An O atom (bonded to 3 In; 3.84 Å from the defect) at interstitial H (charge +1; as a hydroxyl; nearest metals Ga at 2.6 Å, In at 2.8 Å, Ga at 2.9 Å, Zn at 3.0 Å and Zn at 3.4 Å) in a-InGaZnO₄ (low density, 4.75 g/cc) was studied in r²SCAN (remark: such values missed their lab check; a learned potential made the glass), where its quadrupole coupling C_Q of ¹⁷O equals 5.45 MHz and its field-gradient asymmetry η equals 0.46.